First-principles data

Au2GeTe3 [Cmc21], using the Au2SiTe3 cell parameters by HSEsol -> calculated E_gap 0.9 eV
Ru3SiZn2 [Cmmm] by DFT-PBEsol (remark: without LO-TO splitting) -> maximum zone-center phonon frequency (no LO-TO splitting) 386 cm⁻¹
HfZr2TiO8 [Pm], +2% biaxial strain in the (001) plane by MACE-MPA-0+D3(BJ) (machine-learned potential) -> mean atomic volume 21 Å³ per atom
Cl6Cs2Zr [P-3m1] by hybrid DFT (HSE06) (remark: without LO-TO splitting) -> maximum zone-center phonon frequency (no LO-TO splitting) 320 cm⁻¹
Gd2N [R-3m] by DFT (r2SCAN) -> frequency of the lowest Γ-point optical mode (negative values denote imaginary frequencies) 90.87 cm⁻¹
Al3CuY3Zn2 [P-62m] by DFT (r2SCAN) -> mean atomic volume 20 Å³ per atom
CsK2RbAu2P2 [Pm] by DFT (LDA) -> calculated E_gap 0.8 eV
BaO2Zn [P3121], -3.6% [0001] uniaxial strain, lateral dimensions fixed by DFT (r2SCAN) -> strain energy Es 9.629 meV per atom, uniaxial stress (tension positive) -5.241 GPa
Li2Ba2PAs [P-6m2] by DFT-PBEsol -> E_form -1.0 eV per atom
Br4I2Na2Pt [P-1] by DFT (r2SCAN) (remark: doubtful: it includes the strain energy of another functional's geometry) -> E_form -1.1 eV per atom
InAl5N6 [P3m1] by DFT (r2SCAN) -> mean atomic volume 11 Å³ per atom
CaGa2Pd2Sr [P-3m1] by DFT-PBEsol (remark: without LO-TO splitting) -> maximum zone-center phonon frequency (no LO-TO splitting) 209 cm⁻¹